Computed values

crystal; system; theory; remark; QTAIM charge of the attacked In center [e]; AIM charge on the departing oxygen atom [e]
amorphous In2O3; reaction In-O + HBr → In-Br + H-O of one molecule with one In-O bond, at one 2.24 Å bond picked as typical, with the attacked In bonded to 6 O, and the leaving O to 4 In at angles of 90°, 110° and 167° to the bond, before the molecule comes; r²SCAN+rVV10; a learned potential made the glass; 1.90; -1.32
a-InGaZnO4; reaction In-O + HF → In-F + H-O of one molecule with one In-O bond, at one 2.12 Å bond picked for a low transition state, with the attacked In bonded to 6 O, and the leaving O to 1 Zn and 2 In at angles of 116° and 138° to the bond, before the molecule comes; r²SCAN+rVV10; a learned potential made the glass; 1.94; -1.27